Relaxed structures from a DFT study of SiH3SiH2SiH2 adsorbed on Si-terminated C54-TiSi2(111) precovered with 3.9 (Cp) per nm²

They can include metastable forms and reference structures, such as a clean host or a free molecule. Learned potentials proposed many of the starting structures, and made any amorphous part.

A slab (C35H42Si67Ti32), relaxed in rev-vdW-DF2 with the first 40 atoms held:
176
Lattice="13.9682 0 0 -5.9337 13.0041 0 0 0 27.5" pbc="T T F"
Si 10.981 0.555 6
Si 1.509 2.181 6
Si 6.006 3.806 6
Si 10.502 5.432 6
Si 1.03 7.057 6
Si 5.526 8.683 6
Si -3.946 10.308 6
Si 0.551 11.934 6
Si 8.08 1.548 6.934
Si -1.392 3.174 6.934
Si 3.104 4.799 6.934
Si 7.601 6.425 6.934
Si -1.871 8.05 6.934
Si 2.625 9.676 6.934
Si 7.122 11.301 6.934
Si -2.35 12.927 6.934
Ti 13.449 0.798 7.256
Ti 3.977 2.423 7.256
Ti 8.473 4.049 7.256
Ti -0.999 5.674 7.256
Ti 3.498 7.3 7.256
Ti 7.994 8.925 7.256
Ti -1.478 10.551 7.256
Ti 3.019 12.176 7.256
Ti 6.051 0.165 8.19
Ti 10.548 1.791 8.19
Ti 1.076 3.416 8.19
Ti 5.572 5.042 8.19
Ti 10.068 6.667 8.19
Ti 0.597 8.293 8.19
Ti 5.093 9.918 8.19
Ti -4.379 11.544 8.19
Si 1.948 1.04 8.512
Si 6.445 2.666 8.512
Si 10.941 4.291 8.512
Si 1.469 5.917 8.512
Si 5.965 7.542 8.512
Si -3.506 9.168 8.512
Si 0.99 10.793 8.512
Si 5.486 12.419 8.512
Si 12.957 2.09 9.412
Si 8.016 5.334 9.437
Si 7.529 10.207 9.436
Si -1.882 11.817 9.407
Si 8.494 0.451 9.481
Si 3.486 3.72 9.479
Si -1.441 6.996 9.451
Si 3.036 8.586 9.467
Si -0.65 4.619 9.627
Si 4.322 1.32 9.743
Si 8.804 2.913 9.748
Si 3.883 6.174 9.723
Si 8.361 7.801 9.706
Si 3.411 11.027 9.742
Si 7.861 12.687 9.749
Si -1.081 9.43 9.772
Si 10.422 5.566 10.529
Si 10.911 0.655 10.603
Si 1.459 2.249 10.623
Si 5.962 3.922 10.578
Si 0.966 7.17 10.594
Si 5.446 8.804 10.581
Si -3.976 10.38 10.601
Si 0.509 12.048 10.555
Ti -3.615 12.852 10.868
Ti 11.184 3.181 11.072
Ti 6.372 6.414 11.11
Ti 5.901 11.276 11.135
Ti 6.838 1.522 11.227
Ti -3.108 7.999 11.171
Ti 1.846 4.73 11.306
Ti 1.403 9.65 11.267
Si -0.385 3.287 11.763
Ti -0.94 5.762 11.881
Ti 3.433 7.374 11.881
Ti 7.876 8.979 11.877
Ti 2.974 12.208 11.904
Ti 3.667 2.499 12.046
Ti 8.425 4.088 12.032
Ti -1.639 10.649 11.994
Si 4.777 0.143 12.128
Ti 13.566 0.838 12.082
Si 4.38 5.065 12.196
Si 8.811 6.633 12.17
Si 8.448 11.408 12.209
Si 9.385 1.668 12.321
Si -0.695 8.276 12.262
Si 3.928 9.852 12.308
Si 5.984 3.451 13.017
Si 10.676 5.256 12.978
Si 0.643 11.706 13.043
Si 11.179 0.137 13.118
Si 5.665 8.291 13.084
Si 2.131 0.446 13.227
Si 1.211 7.096 13.16
Si -3.875 9.67 13.15
C 0.577 3.962 13.388
C 2.056 3.693 13.487
C -0.123 2.599 13.618
C 2.272 2.312 14.036
H 0.196 4.762 14.042
C 0.875 1.633 14.145
H 2.597 4.461 14.051
H -1.551 10.816 14.133
C -2.67 10.924 14.135
H -1.064 2.677 14.169
H 8.333 5.132 14.384
C 7.916 4.152 14.606
H -1.971 6.464 14.633
C -3.187 12.283 14.645
H 6.498 6.701 14.7
H 6.499 11.924 14.82
C 6.504 3.941 14.945
C 11.146 5.795 14.859
C 5.975 7.637 14.946
H 2.873 2.267 14.955
H 9.7 2.878 14.957
C 8.624 3.019 15.024
C -3.33 9.84 15.004
C 1.035 11.749 14.99
H 1.97 12.333 14.969
C 5.612 12.553 15.013
H 0.629 1.215 15.127
H -2.339 12.86 15.067
H 5.833 4.77 15.182
H 9.544 7.393 15.157
H 1.95 9.674 15.169
H 4.059 10.91 15.171
H 3.896 6.873 15.426
H -2.708 9.014 15.37
H 7.756 8.987 15.355
C 1.201 10.38 15.527
H -1.679 3.969 15.622
C 10.049 6.517 15.557
Si 0.88 6.849 15.566
C 6.751 8.682 15.642
C 4.44 11.85 15.564
H 5.524 0.344 15.686
C 7.718 2.123 15.656
C 6.454 2.687 15.65
C 4.702 7.561 15.678
C -4.153 11.901 15.727
H 12.532 1.444 15.84
C 11.503 4.699 15.794
C -0.045 12.335 15.812
C 11.731 0.711 15.913
H -0.49 7.387 15.865
C -4.196 10.566 15.936
H 3.956 4.144 16.028
H 7.988 1.16 16.078
H 5.547 2.272 16.085
H 0.431 3.645 16.267
H 1.84 7.726 16.308
H -4.714 12.626 16.32
C 0.297 10.193 16.535
C 4.696 8.531 16.645
C 5.968 9.224 16.624
C 3.956 12.556 16.631
C 9.8 5.9 16.748
H 9.178 10.076 16.708
C -0.48 11.403 16.707
C 10.731 0.71 16.845
C 10.703 4.776 16.897
Si 1.038 4.875 16.869
H 0.17 9.29 17.129
H 3.084 12.289 17.23
Si 3.257 4.306 17.339
H 3.868 8.768 17.313
H 6.231 10.06 17.272
H -1.29 11.529 17.426
H 9.034 6.191 17.467
H 10.579 1.459 17.622
H 10.723 4.098 17.75
H 3.34 2.987 18.046
H 3.985 5.337 18.134
H 0.311 5.136 18.154

A slab (C35H42Si67Ti32), relaxed in rev-vdW-DF2 with the first 40 atoms held:
176
Lattice="13.9682 0 0 -5.9337 13.0041 0 0 0 27.5" pbc="T T F"
Si 10.981 0.555 6
Si 1.509 2.181 6
Si 6.006 3.806 6
Si 10.502 5.432 6
Si 1.03 7.057 6
Si 5.526 8.683 6
Si -3.946 10.308 6
Si 0.551 11.934 6
Si 8.08 1.548 6.934
Si -1.392 3.174 6.934
Si 3.104 4.799 6.934
Si 7.601 6.425 6.934
Si -1.871 8.05 6.934
Si 2.625 9.676 6.934
Si 7.122 11.301 6.934
Si -2.35 12.927 6.934
Ti 13.449 0.798 7.256
Ti 3.977 2.423 7.256
Ti 8.473 4.049 7.256
Ti -0.999 5.674 7.256
Ti 3.498 7.3 7.256
Ti 7.994 8.925 7.256
Ti -1.478 10.551 7.256
Ti 3.019 12.176 7.256
Ti 6.051 0.165 8.19
Ti 10.548 1.791 8.19
Ti 1.076 3.416 8.19
Ti 5.572 5.042 8.19
Ti 10.068 6.667 8.19
Ti 0.597 8.293 8.19
Ti 5.093 9.918 8.19
Ti -4.379 11.544 8.19
Si 1.948 1.04 8.512
Si 6.445 2.666 8.512
Si 10.941 4.291 8.512
Si 1.469 5.917 8.512
Si 5.965 7.542 8.512
Si -3.506 9.168 8.512
Si 0.99 10.793 8.512
Si 5.486 12.419 8.512
Si 8.484 0.458 9.446
Si 3.515 3.697 9.447
Si 7.536 10.216 9.432
Si 12.993 2.102 9.452
Si 8.022 5.34 9.452
Si -1.47 6.964 9.472
Si 3.051 8.592 9.456
Si -1.951 11.836 9.457
Si 4.35 1.28 9.723
Si 3.871 6.142 9.698
Si 8.361 7.806 9.726
Si -1.113 9.409 9.726
Si 7.881 12.673 9.715
Si 8.837 2.927 9.768
Si -0.618 4.555 9.755
Si 3.383 11.05 9.752
Si 10.949 0.695 10.545
Si 1.429 2.284 10.569
Si 5.982 3.919 10.59
Si 10.44 5.532 10.607
Si 0.962 7.133 10.581
Si 5.482 8.795 10.577
Si -4.032 10.412 10.569
Si 0.471 12.028 10.553
Ti 6.327 6.407 11.107
Ti 5.852 11.28 11.084
Ti 6.837 1.494 11.162
Ti 11.327 3.16 11.174
Ti 1.894 4.755 11.173
Ti -3.147 8.027 11.236
Ti 1.386 9.628 11.187
Ti -3.608 12.896 11.205
Ti 3.53 7.344 11.834
Ti 13.413 0.885 11.916
Ti 3.849 2.465 11.876
Ti 7.86 9.021 11.903
Ti -1.597 10.625 11.884
Ti 8.396 4.105 12.048
Ti -1.038 5.761 12.02
Ti 2.992 12.184 12.027
Si 4.79 0.111 12.246
Si 9.306 1.744 12.227
Si -0.177 3.385 12.213
Si 4.387 4.944 12.227
Si 8.742 6.652 12.178
Si -0.694 8.307 12.166
Si 3.926 9.801 12.226
Si 8.271 11.492 12.157
Si 11.135 0.229 12.895
Si 6.044 3.252 13
Si 1.376 6.992 12.969
Si 0.615 11.602 12.97
Si 1.608 1.899 13.086
Si -3.893 10.13 13.072
Si 10.604 5.565 13.184
Si 5.681 8.29 13.18
H 13.492 0.773 13.955
H -1.148 5.579 13.972
C 12.436 0.543 14.336
H 7.549 5.228 14.401
C 7.58 4.149 14.532
H 2.913 12.884 14.611
H 9.752 3.683 14.711
Si -0.059 6.49 14.678
C 8.72 3.36 14.773
H 6.811 11.339 14.784
C 2.486 11.901 14.784
H 11.809 2.636 14.939
C 1.047 11.63 14.941
H -4.318 11.663 14.864
C 6.401 3.359 14.968
H 3.309 3.746 15
H 4.647 5.75 14.986
H -2.818 6.944 15.03
H 4.171 8.332 15.001
C -3.807 10.693 14.984
C 1.6 2.254 15.054
H 0.747 2.95 15.09
H -0.833 7.702 15.107
C 5.193 7.942 15.097
H 4.258 10.635 15.067
C 3.175 10.733 15.083
H -1.698 11.499 15.15
C 6.467 12.307 15.149
C 11.914 1.594 15.23
C 10.597 5.992 15.162
H 0.364 12.399 15.315
C 8.312 2.15 15.405
C 2.919 2.821 15.419
H 5.52 3.839 15.394
C 0.962 10.26 15.405
C 6.939 2.141 15.527
C 5.198 6.524 15.516
H 8.582 6.97 15.54
C 2.232 9.73 15.471
C -2.433 10.785 15.515
H 0.034 9.735 15.604
H 8.459 9.373 15.714
H 9.001 1.392 15.767
H -1.708 4.554 15.832
H 2.465 8.711 15.775
C 9.494 9.69 15.83
C 1.465 1.054 15.901
C 9.334 6.261 15.881
H 0.581 0.421 15.953
H 6.336 1.353 15.969
C 11.305 5.025 16.047
C 5.999 8.627 16.134
H 6.184 9.698 16.166
C 3.51 1.994 16.334
C 11.576 1.02 16.427
C 5.939 12.612 16.377
H 2.32 5.546 16.55
C -2.304 9.89 16.543
C 2.611 0.901 16.632
C 5.95 6.394 16.647
Si 0.829 5.555 16.665
C -3.564 9.206 16.731
H 4.485 2.137 16.795
H 0.35 4.173 16.978
C 6.451 7.701 17.028
C 10.534 4.783 17.149
C 9.319 5.558 17.052
H 6.144 5.467 17.185
H -1.416 9.721 17.15
H 5.755 11.906 17.187
H 2.818 0.089 17.328
H 11.136 1.538 17.279
H -3.744 8.421 17.465
H 8.523 5.564 17.795
H 7.09 7.902 17.889
H 10.785 4.105 17.964
H 0.663 8.417 18.021
Si 0.193 7.041 18.368
H -1.292 7.064 18.521
H 0.816 6.644 19.667

A slab (C35H42Si67Ti32), relaxed in rev-vdW-DF2 with the first 40 atoms held:
176
Lattice="13.9682 0 0 -5.9337 13.0041 0 0 0 27.5" pbc="T T F"
Si 10.981 0.555 6
Si 1.509 2.181 6
Si 6.006 3.806 6
Si 10.502 5.432 6
Si 1.03 7.057 6
Si 5.526 8.683 6
Si -3.946 10.308 6
Si 0.551 11.934 6
Si 8.08 1.548 6.934
Si -1.392 3.174 6.934
Si 3.104 4.799 6.934
Si 7.601 6.425 6.934
Si -1.871 8.05 6.934
Si 2.625 9.676 6.934
Si 7.122 11.301 6.934
Si -2.35 12.927 6.934
Ti 13.449 0.798 7.256
Ti 3.977 2.423 7.256
Ti 8.473 4.049 7.256
Ti -0.999 5.674 7.256
Ti 3.498 7.3 7.256
Ti 7.994 8.925 7.256
Ti -1.478 10.551 7.256
Ti 3.019 12.176 7.256
Ti 6.051 0.165 8.19
Ti 10.548 1.791 8.19
Ti 1.076 3.416 8.19
Ti 5.572 5.042 8.19
Ti 10.068 6.667 8.19
Ti 0.597 8.293 8.19
Ti 5.093 9.918 8.19
Ti -4.379 11.544 8.19
Si 1.948 1.04 8.512
Si 6.445 2.666 8.512
Si 10.941 4.291 8.512
Si 1.469 5.917 8.512
Si 5.965 7.542 8.512
Si -3.506 9.168 8.512
Si 0.99 10.793 8.512
Si 5.486 12.419 8.512
Si 3.526 3.707 9.446
Si -1.463 6.95 9.442
Si 8.498 0.454 9.458
Si 12.989 2.079 9.456
Si 8.005 5.344 9.457
Si 3.032 8.59 9.463
Si 7.53 10.205 9.457
Si -1.921 11.835 9.452
Si 4.347 1.284 9.714
Si 8.849 2.904 9.723
Si -0.633 4.541 9.728
Si -1.112 9.405 9.732
Si 3.396 11.035 9.724
Si 7.881 12.661 9.72
Si 3.865 6.166 9.751
Si 8.365 7.8 9.773
Si 10.907 0.674 10.57
Si 1.421 2.293 10.555
Si 5.931 3.92 10.569
Si 10.405 5.515 10.588
Si 0.99 7.181 10.615
Si 5.471 8.804 10.564
Si -3.952 10.443 10.568
Si 0.475 12.052 10.563
Ti 1.852 4.753 11.137
Ti -3.141 8.003 11.1
Ti -3.605 12.938 11.131
Ti 6.836 1.528 11.188
Ti 11.329 3.137 11.186
Ti 6.352 6.397 11.202
Ti 1.351 9.681 11.186
Ti 5.86 11.293 11.162
Ti 13.419 0.866 11.885
Ti 3.924 2.512 11.862
Ti 8.39 4.102 11.868
Ti -1.184 5.712 11.905
Ti -1.486 10.65 11.936
Ti 2.983 12.249 11.871
Ti 3.377 7.344 11.999
Ti 7.971 8.965 12.059
Si 4.763 0.166 12.199
Si 4.308 4.984 12.237
Si -0.72 8.226 12.194
Si 3.833 9.881 12.214
Si 8.358 11.507 12.172
Si 9.293 1.744 12.268
Si -0.197 3.366 12.256
Si 8.863 6.554 12.267
Si -3.767 9.921 12.915
Si 11.091 0.281 13.049
Si 1.634 1.959 13.018
Si 0.951 6.535 12.994
Si 5.583 8.313 12.977
Si 0.675 11.767 13.045
Si 6.103 3.536 13.065
Si 10.594 5.01 13.18
H 3.638 7.411 14.009
H -1.558 10.997 13.984
C -2.54 10.537 14.335
H 2.377 4.45 14.498
H 7.282 10.3 14.47
H -3.752 12.43 14.599
Si 2.215 7.5 14.668
C 7.136 9.258 14.739
H 7.493 0.228 14.774
H 1.851 8.938 14.827
H 11.966 1.57 14.91
H 6.787 4.909 14.902
C 5.809 8.643 14.94
C 0.972 12.313 14.935
C 11.546 0.552 14.969
H 3.233 1.938 15.024
C 2.182 2.248 14.967
C 1.82 3.668 15.009
C 6.466 3.857 14.99
C -3.41 11.502 15.05
H 9.162 4.932 15.149
H 10.588 7.231 15.085
H -1.647 8.61 15.126
H 7.558 12.385 15.065
H 8.487 2.827 15.17
C 10.261 4.987 15.152
C 8.092 8.363 15.199
H 9.16 8.551 15.226
H 4.946 9.266 15.203
C -2.308 9.454 15.312
H 4.895 0.28 15.384
H 2.66 10.892 15.479
C 6.558 12.53 15.468
C 7.479 2.937 15.561
C 10.825 6.292 15.568
C 6.07 7.381 15.611
C 0.627 3.8 15.678
H 4.336 4.196 15.719
C 7.433 7.217 15.744
C 1.666 11.263 15.719
C -0.297 12.539 15.666
C 10.355 0.399 15.837
H 9.448 0.993 15.752
C 1.162 1.578 15.782
C 5.273 3.659 15.843
H 0.056 4.72 15.788
H 5.309 6.662 15.911
H 1.159 0.526 16.041
H 10.657 2.952 16.098
C 10.895 4.011 16.06
C 0.23 2.509 16.171
H 7.935 6.367 16.203
C -3.709 10.989 16.282
C -3.017 9.733 16.449
C 5.969 11.842 16.488
C 6.923 2.262 16.607
C -2.246 6.088 16.576
C -0.342 11.697 16.737
C 4.645 12.387 16.719
H -0.665 2.298 16.751
C 5.552 2.708 16.78
C 0.87 10.901 16.766
C 11.739 4.678 16.902
Si 2.427 6.733 16.894
H 3.036 5.382 17.049
H 6.409 11.011 17.04
H -4.367 11.442 17.025
H -1.637 6.851 17.062
H 7.407 1.495 17.212
H -3.068 9.105 17.338
H 1.019 6.679 17.404
H 3.895 9.547 17.425
H 4.864 2.332 17.536
H 1.093 10.14 17.515
H -1.152 11.628 17.46
H 3.94 12.03 17.468
H -1.636 4.232 17.699
Si 3.629 8.296 18.194
H 4.934 7.718 18.629
H 2.83 8.659 19.405

A slab (C35H42Si67Ti32), relaxed in rev-vdW-DF2 with the first 40 atoms held:
176
Lattice="13.9682 0 0 -5.9337 13.0041 0 0 0 27.5" pbc="T T F"
Si 10.981 0.555 6
Si 1.509 2.181 6
Si 6.006 3.806 6
Si 10.502 5.432 6
Si 1.03 7.057 6
Si 5.526 8.683 6
Si -3.946 10.308 6
Si 0.551 11.934 6
Si 8.08 1.548 6.934
Si -1.392 3.174 6.934
Si 3.104 4.799 6.934
Si 7.601 6.425 6.934
Si -1.871 8.05 6.934
Si 2.625 9.676 6.934
Si 7.122 11.301 6.934
Si -2.35 12.927 6.934
Ti 13.449 0.798 7.256
Ti 3.977 2.423 7.256
Ti 8.473 4.049 7.256
Ti -0.999 5.674 7.256
Ti 3.498 7.3 7.256
Ti 7.994 8.925 7.256
Ti -1.478 10.551 7.256
Ti 3.019 12.176 7.256
Ti 6.051 0.165 8.19
Ti 10.548 1.791 8.19
Ti 1.076 3.416 8.19
Ti 5.572 5.042 8.19
Ti 10.068 6.667 8.19
Ti 0.597 8.293 8.19
Ti 5.093 9.918 8.19
Ti -4.379 11.544 8.19
Si 1.948 1.04 8.512
Si 6.445 2.666 8.512
Si 10.941 4.291 8.512
Si 1.469 5.917 8.512
Si 5.965 7.542 8.512
Si -3.506 9.168 8.512
Si 0.99 10.793 8.512
Si 5.486 12.419 8.512
Si 3.526 3.707 9.447
Si -1.463 6.95 9.441
Si 8.498 0.454 9.458
Si 12.989 2.079 9.456
Si 8.005 5.344 9.457
Si 3.032 8.59 9.463
Si 7.53 10.205 9.457
Si -1.921 11.835 9.452
Si 4.347 1.284 9.715
Si 8.849 2.904 9.723
Si -0.633 4.541 9.728
Si -1.112 9.406 9.731
Si 3.396 11.035 9.724
Si 7.881 12.661 9.719
Si 3.865 6.166 9.752
Si 8.365 7.8 9.773
Si 10.906 0.674 10.57
Si 1.422 2.294 10.554
Si 5.931 3.921 10.568
Si 10.404 5.514 10.588
Si 0.99 7.182 10.614
Si 5.472 8.804 10.565
Si -3.951 10.444 10.568
Si 0.475 12.052 10.563
Ti 1.851 4.754 11.138
Ti -3.141 8.002 11.098
Ti -3.605 12.938 11.131
Ti 6.836 1.528 11.189
Ti 11.329 3.137 11.185
Ti 6.352 6.398 11.202
Ti 1.351 9.681 11.187
Ti 5.86 11.294 11.161
Ti 13.419 0.866 11.885
Ti 3.925 2.513 11.863
Ti 8.391 4.102 11.867
Ti -1.186 5.713 11.905
Ti -1.487 10.65 11.936
Ti 2.982 12.249 11.871
Ti 3.376 7.345 11.999
Ti 7.97 8.964 12.059
Si 4.762 0.165 12.198
Si 4.307 4.985 12.236
Si -0.722 8.227 12.192
Si 3.834 9.881 12.213
Si 8.358 11.506 12.17
Si 9.293 1.744 12.27
Si -0.199 3.367 12.256
Si 8.863 6.555 12.267
Si -3.767 9.918 12.914
Si 11.092 0.281 13.048
Si 1.633 1.961 13.016
Si 0.949 6.539 12.992
Si 5.582 8.312 12.979
Si 0.674 11.769 13.046
Si 6.104 3.538 13.061
Si 10.593 5.011 13.181
H 3.632 7.423 14.012
H -1.558 10.993 13.984
C -2.539 10.53 14.334
H 2.359 4.471 14.484
H 7.282 10.305 14.463
H -3.756 12.419 14.599
Si 2.207 7.512 14.666
C 7.137 9.264 14.734
H 7.479 0.241 14.771
H 1.841 8.95 14.824
H 11.96 1.577 14.908
H 6.816 4.918 14.887
C 5.811 8.651 14.941
C 0.962 12.324 14.935
C 11.553 0.554 14.967
H 3.251 1.972 15.009
C 2.195 2.267 14.958
C 1.815 3.683 15
C 6.476 3.873 14.983
H 9.153 4.923 15.146
H 10.58 7.224 15.099
H -1.643 8.603 15.124
C -3.411 11.493 15.05
H 7.579 12.412 15.059
H 8.476 2.807 15.186
C 10.251 4.978 15.153
C 8.094 8.37 15.197
H 9.161 8.558 15.222
H 4.947 9.275 15.2
C -2.304 9.447 15.311
H 4.88 0.286 15.372
H 2.653 10.913 15.493
C 6.578 12.545 15.464
C 7.466 2.937 15.567
C 10.816 6.281 15.577
C 6.071 7.392 15.617
C 0.626 3.801 15.678
H 4.346 4.255 15.689
C 7.434 7.228 15.749
C 1.658 11.282 15.728
C -0.31 12.55 15.661
C 10.365 0.387 15.837
H 9.45 0.968 15.756
C 1.19 1.585 15.781
C 5.272 3.703 15.826
H 0.045 4.713 15.792
H 5.31 6.674 15.922
H 1.205 0.534 16.044
H 10.644 2.939 16.088
C 10.884 3.997 16.056
C 0.25 2.505 16.176
H 7.937 6.38 16.21
C -3.708 10.979 16.283
C -3.012 9.725 16.449
C 6 11.85 16.485
C 6.888 2.277 16.61
C -2.254 6.07 16.583
C -0.355 11.716 16.738
C 4.67 12.378 16.719
H -0.639 2.283 16.763
C 5.525 2.75 16.769
C 0.861 10.924 16.776
C 11.729 4.658 16.9
Si 2.418 6.742 16.892
H 3.043 5.398 17.044
H 6.453 11.024 17.036
H -4.367 11.43 17.026
H -1.643 6.83 17.072
H 7.353 1.505 17.223
H -3.061 9.097 17.338
H 1.011 6.669 17.402
H 3.885 9.557 17.405
H 4.822 2.389 17.52
H 1.085 10.17 17.531
H -1.166 11.649 17.459
H 3.972 12.013 17.47
H -1.645 4.208 17.695
Si 3.601 8.321 18.191
H 4.898 7.748 18.659
H 2.782 8.708 19.38
